Calculated properties

With DFT-r2SCAN, we obtain for rubidium bismuth oxide (RbBiO2) (space group C2/c) a ρ of 6.34 g/cm3 and a cohesive energy Ec of 3.64 eV atom⁻¹.

Calculations on cesium gold antimonide (Cs2AuSb) (space group Cmcm) with DFT-r2SCAN yield a ρ of 5.70 g/cm3, a signed distance to the hull of all other phases (positive above) of -41 meV per atom and a cohesive energy Ec of 2.47 eV atom⁻¹.

With DFT-r2SCAN, we obtain for the Gd-Ga compound GdGa2 (space group P6/mmm) a ρ of 7.72 g/cm3, a cohesive energy Ec of 3.98 eV atom⁻¹ and a density of states at the Fermi level of 0.36 per eV per atom.

With DFT-r2SCAN, we obtain for barium beryllium germanide (BaBeGe) (space group P6_3/mmc) a ρ of 4.86 g/cm3, a signed distance to the hull of all other phases (positive above) of 123 meV per atom, a cohesive energy Ec of 3.59 eV atom⁻¹ and a density of states at the Fermi level of 0.31 per eV per atom.

With r²SCAN+U, we obtain for strontium iron hafnium oxide (Sr2FeHfO6) (space group I-4c2) a ρ of 6.66 g/cm3 and a signed distance to the hull of all other phases (positive above) of 17 meV per atom.

Calculations on calcium bismuth chloride (CaBi2Cl2) (space group P-3m1) with r²SCAN+rVV10 yield a ρ of 5.64 g/cm3, a signed distance to the hull of all other phases (positive above) of 55 meV per atom, a cohesive energy Ec of 3.62 eV atom⁻¹ and a density of states at the Fermi level of 0.03 per eV per atom.

Calculations on the K-Ga compound KGa2 (space group Imma) with DFT-r2SCAN yield a ρ of 4.06 g/cm3, a signed distance to the hull of all other phases (positive above) of 99 meV per atom, a cohesive energy Ec of 2.31 eV atom⁻¹ and a density of states at the Fermi level of 0.56 per eV per atom.

Calculations on Mg7Ni2O10 (space group P4/mmm) with DFT-r2SCAN yield a ρ of 4.17 g/cm3, a signed distance to the hull of all other phases (positive above) of 108 meV per atom and a cohesive energy Ec of 5.00 eV atom⁻¹.